Computed values

cyclo[C(CH2CH3)(SiI3)CHCHCHCH]* → EtCp* + SiI3* on Ni/Si-terminated NiSi(111) | optB88-vdW//rev-vdW-DF2 (remark: not checked against measurements) | reaction energy (each species adsorbed separately) -1.67 eV
β-Si3N4(0001) with NH2 and NH coverages of 6.0 and 6.0 nm⁻², band of the antisymmetric C-H stretch of CH3 bonded to N (the higher in wavenumber of 2 such; 3 modes per cell) at the reacting site after the step N-H* + Hf(NMe2)4 → N-Hf(NMe2)3* + HNMe2, 1.5 nm² cell | DFT-PBEsol (remark: not checked against measurements; the product may have lower forms; rough, from few k-points) | infrared intensity (per cell, summed over both in-plane directions) 62 km/mol
breakdown of CC(CF3)O already adsorbed on ruthenium (0001) into CF3CO* and adsorbed C | RPBE//rev-vdW-DF2 (remark: not checked against measurements) | reaction energy (each species adsorbed separately) 0.03 eV
otherwise H-covered Si(001)-2×1, reaction GeCl4(g) → GeCl3* + Cl* (dissociative adsorption) at neighbouring atoms of two dimers in one row (bare Ge and bare Ge), 2.36 nm² cell | r²SCAN+rVV10 | length of the new Ge-Ge bond in the product 2.44 Å | length of the new Cl-Ge bond in the product 2.18 Å